Task: estimate the r2SCAN result for the (11-21) surface of LaPt2B in P6222.
Answer: γ_surf 1.33 J/m2

Task: estimate the r²SCAN+rVV10 result for the (100) surface plane of bismuth titanate niobate (Bi3TiNbO9) in P2_1.
Answer: γ_surf 1.05 J/m2

Q: What does r2SCAN give for the (20-1) surface plane of Y2RhSi2 in C2/m?
A: The γ_surf is 1.10 J/m2.

Task: estimate the r2SCAN result for the (10-1) surface of Cu2MoO5 in C2/m.
Answer: γ_surf 0.27 J/m2

Q: What does r2SCAN give for the (100) surface plane of Zr2Co2Pb in P4/mbm?
A: The γ_surf is 1.67 J/m2.

Task: estimate the r2SCAN result for the (30-31) surface plane of BaRh6B4 in P6/mmm.
Answer: γ_surf 1.65 J/m2

Task: estimate the r2SCAN result for the (311) surface plane of TaNbCu2Al2 in Amm2.
Answer: γ_surf 2.30 J/m2

Task: estimate the r²SCAN+rVV10 result for the (100) surface of BaCdSe2 in Pnma.
Answer: γ_surf 0.64 J/m2

Q: What does r2SCAN give for the (201) surface plane of pyrite-type rhodium diselenide?
A: The γ_surf is 0.55 J/m2.

Task: estimate the r2SCAN result for the (001) surface of Ag2ZnSnS4 in I-42m.
Answer: γ_surf 0.38 J/m2

Q: What does r²SCAN+rVV10 give for the (001) surface plane of InNb3O9 in P2_1/c?
A: The γ_surf is 1.14 J/m2.

Q: What does r2SCAN give for the (100) surface plane of Ti4WIr3 in I4/mmm?
A: The γ_surf is 2.42 J/m2.

Task: estimate the r2SCAN result for the (101) surface of Nb8Ru in I4/mmm.
Answer: γ_surf 2.62 J/m2

Q: What does r2SCAN give for the (110) surface plane of Cd4Al6O12Te in I-43m?
A: The γ_surf is 1.32 J/m2.

Q: What does r2SCAN give for the (101) surface of Mn4FeGa5 in P4/mmm?
A: The γ_surf is 1.48 J/m2.

Q: What does r²SCAN+rVV10 give for the (001) surface plane of InAlSb2 in P-4m2?
A: The γ_surf is 0.78 J/m2.

Q: What does r2SCAN give for the (10-10) surface plane of PrAuIn in P-62m?
A: The γ_surf is 1.17 J/m2.

Q: What does r²SCAN+rVV10 give for the (21-30) surface plane of burnt lime (CaO) in P6_3/mmc?
A: The γ_surf is 1.00 J/m2.
In experiments on CaO (Fm-3m), the mean surface energy is 1.37 J/m² (powder, 296 K, surface enthalpy from heat of solution, heat of dissolution).

Q: What does r2SCAN give for the (041) surface plane of CsDyCdTe3 in Cmcm?
A: The γ_surf is 0.30 J/m2.

Task: estimate the r2SCAN result for the (011) surface plane of Er5Ni3Al3Ge4 in Pmmn (NSP calculation).
Answer: γ_surf 1.48 J/m2

Task: estimate the r²SCAN+rVV10 result for the (101) surface plane of double perovskite LiSr2ReO6 in I4/m (remark: may be polar).
Answer: γ_surf 1.14 J/m2

Q: What does r2SCAN give for the (001) surface plane of BaAu3Cd2 in Pnma?
A: The γ_surf is 0.70 J/m2.

Q: What does r2SCAN give for the (101) surface plane of PbSi3 in P-4m2?
A: The γ_surf is 0.66 J/m2.

Q: What does r²SCAN+rVV10 give for the (112) surface plane of BaCdBi2 in I4/mmm?
A: The γ_surf is 0.68 J/m2.